Simulation summary

At the r2SCAN meta-GGA level, an SnS-type monolayer of SnS (at +4% strain along the armchair axis with the other axis held, in a form with the cell's two metals shifted opposite ways, on the polar form's lattice) (remark: not checked against measurements) shows an energy relative to the polar form of 121.41 meV per 4-atom cell.
According to r²SCAN+rVV10, monolayer SnTe in the SnS structure (biaxially strained by -1%, polar distortion removed, polar-phase cell retained) (remark: not checked against measurements) has an energy relative to the polar form of 6.21 meV per 4-atom cell.
At the r2SCAN meta-GGA level, an SnS-type monolayer of GeSe (in a form with no polar shift, on the polar form's lattice) (remark: not checked against measurements; the gap closes away from the polar form, so it's sensitive to the k-mesh) shows an energy relative to the polar form of 737.56 meV per 4-atom cell.
According to DFT-LDA, monolayer SnSe in the SnS structure (at +4% strain along the zigzag axis with the other axis held, in a form with the polar displacement turned along the zigzag axis, on the polar form's lattice) (remark: not checked against measurements; the polar form is unstable) has an energy relative to the polar form of -14.76 meV per 4-atom cell.
At the DFT (PBEsol) level, monolayer GeS in the SnS structure (at -2% strain along the armchair axis with the other axis held, in a form with no polar shift, on the polar form's lattice) (remark: not checked against measurements) shows an energy relative to the polar form of 59.90 meV per 4-atom cell.